Simulation summary

compound; space group; method; magnetic moment per atom [μ_B/atom]
Ni₂GaO₄ (nickel gallium oxide); Imma, No. 74; HSE06; 0.43
MnRhSi; Pnma; r2SCAN; 1.28
Mg2ZnAs2; P3m1; r2SCAN; 0.00
Gd₃SbO₃; C2/m, No. 12; r2SCAN; 0.00
orthorhombic VCrO₄; Cmcm, No. 63; r2SCAN+U; 0.00
Mg3HgTe4; P-43m; r2SCAN; 0.00
FeCo3Ni3; R3m; r2SCAN; 1.48
NiBe4Zn; F-43m; r2SCAN; 0.00
Li₂Sr₂Nb₃O₁₀ (lithium strontium niobium oxide); I4/mmm, No. 139; r2SCAN; 0.00
B1 MgO; -; r2SCAN; 0.00
chalcopyrite InLiSe₂; -; r2SCAN+rVV10; 0.00
CuInGeSe4; I-4; r2SCAN+rVV10; 0.00
CePtBi; F-43m; r2SCAN; 0.00
Li₆Pd₂Si (lithium palladium silicide); R3̄m, No. 166; r2SCAN; 0.00
intermetallic MoBe₃; R3̄m, No. 166; r2SCAN; 0.00
alpha-Sr2V2O7; P-1; r2SCAN+U; 0.00
AlZnAsSe; Pmm2, No. 25; r2SCAN; 0.00
intermetallic Hf₂Ta₂Al₃; P6/mmm, No. 191; r2SCAN; 0.00
intermetallic ThHg₂Sn; I4/mmm, No. 139; r2SCAN; 0.00
intermetallic MnPt₂; I4₁/amd, No. 141; r2SCAN; 0.00
ScTi₂N₂ (scandium titanium nitride); C2/m, No. 12; r2SCAN; 0.00
LuRuGe (lutetium ruthenium germanide); P6̄2m, No. 189; r2SCAN; 0.00
Hf₃Ni₂Si₃ (hafnium nickel silicide); Cmcm, No. 63; r2SCAN; 0.00
SrBa₈B₆N₁₂; Pm3̄m, No. 221; r2SCAN; 0.00
V₆O₁₃ (vanadium oxide); C2, No. 5; HSE06; 0.00
FeAl2O4; Fd-3m; r2SCAN; 0.00
C₂H₇NS; Cc, No. 9; r2SCAN+rVV10; 0.00
ordered Hf₀.₇₅Zr₀.₂₅N; Pm3̄m, No. 221; r2SCAN; 0.00
Ta4Fe4Si7; I4/mmm; r2SCAN; 0.00
NbNiAs (niobium nickel arsenide); Pnma, No. 62; r2SCAN; 0.00
CuBiOSe; P4/nmm, No. 129; r2SCAN; 0.00
AuInSe₂ (gold indium selenide); I4̄2m, No. 121; HSE06; 0.00